Calculated properties

Crystal  Space group  System  Functional  Surface energy [J/m2]  measured
Y5Au2  C2/c  (30-1) surface  DFT-r2SCAN  1.2  -
CdGaSbS  R3m  (01-18) face  r²SCAN+rVV10  0.6  -
LaAgTa2O7  I-4m2  (001) face  DFT-r2SCAN  0.5  -
ScAuGe  P63mc  (0001) face  DFT-r2SCAN  1.3  -
NaBC  P63/mmc  (0001) face  DFT-r2SCAN  0.9  -
calcite-type InBO3  R-3c  (10-14) surface  DFT-r2SCAN  0.9  -
delafossite copper scandium oxide  R-3m  (01-12) face  DFT-r2SCAN  0.9  -
boron oxide-II  -  (310) face  DFT-r2SCAN  0.8  B2O3 (phase not stated): mean surface energy 0.096 J/m² (solid)
FeCo10B3  Fm-3m  (111) face  DFT-r2SCAN  2.4  -
Er4CuS3  Cmmm  (010) face  DFT-r2SCAN  0.8  -
ErTiSi  P4/nmm  (001) face  DFT-r2SCAN  0.9  -
CsCrF4  P-62m  (11-21) face  r²SCAN+U  0.5  -